First-principles data

[HSEsol] AlRuY (P-62m): bulk modulus = 125 GPa